DFT results

Compound & Space group & Case & Functional & Result \\
\hline
Sc2Te3 (scandium(III) telluride) & R-3, #148 & (11-20)-oriented surface, 14.1 Å film & HSE & surface energy 0.5 J/m2 \\
ScBi3Se6(010) surface & P21/m, #11 & 6.0 Å film & r²SCAN & surface energy 0.5 J/m2 \\
La2AlSi(100) surface & P21/m, #11 & 5.8 Å film & r²SCAN & mean distance to the nearest neighbour 2.852 Å; distance between the film's outermost nuclei 3.534 Å; shortest distance between two atoms 2.598 Å \\
BaSrZn2SiSn & P3m1, #156 & - & GGA-PBEsol & elastic constant C33 54.72 GPa; elastic constant C44 31.51 GPa; Poisson's ratio (Hill average) 0.233; longitudinal speed of sound in a polycrystal 4.060 km/s; transverse speed of sound in a polycrystal 2.397 km/s; elastic Debye temperature 264.5 K \\